crystal & symmetry & functional & P K-edge linear dichroism [Mb] & BSE depth of the lowest-energy P K-edge XAS peak below the CBM [eV] \\
\hline
orthorhombic Ba3P4 & No. 43 & BSE on r²SCAN & 0.23 & -0.3 \\
tetragonal holmium(III) phosphate & No. 141 & BSE on r²SCAN & 0.75 & 1.9 \\
rhombohedral GaZnPS & No. 160 & BSE on r²SCAN & 0.15 & -0.7 \\
CsP3O8 & P-3 & BSE on r²SCAN & 0.83 & 2.0 \\
CsZnPO4 & Pnma & BSE on r²SCAN & 0.24 & -0.2 \\
monoclinic elemental phosphorus & No. 12 & BSE on r²SCAN & 0.42 & 0.7 \\
tetragonal PdNaPS4 & No. 140 & BSE on r²SCAN & 0.60 & -0.1 \\
CdGa4P4S & R3m & BSE on r²SCAN & 0.09 & -1.9 \\
cubic RhPSe & No. 198 & BSE on r²SCAN & 0.00 & -0.3 \\
monoclinic TlHPO3 & No. 14 & BSE on r²SCAN & 0.52 & 0.4 \\